{"compound": "O5PTa", "space_group": "P4/nmm", "system": "O(i)×, 28 atoms per supercell, pure elements as reference", "method": "LDA", "remark": "doubtful: it includes the strain energy of another functional's geometry", "formation enthalpy [eV]": 1.18}